r2SCAN meta-GGA run on In-Ga-O in the amorphous phase (In:Ga at. ratio 1:1), O atom (bonded to 2 In and 1 Ga; 3.83 Å from the defect) at an O vacancy (charge +2; the missing O was bonded to 1 In and 2 Ga; nearest metals In at 2.2 Å, Ga at 2.4 Å, Ga at 2.8 Å, In at 2.9 Å and In at 3.4 Å) (remark: such values missed their lab check; a learned potential made the glass; includes a lasting rearrangement of the glass) finished: ¹⁷O quadrupolar coupling constant C_Q = 4.96 MHz, electric-field-gradient (EFG) asymmetry η = 0.06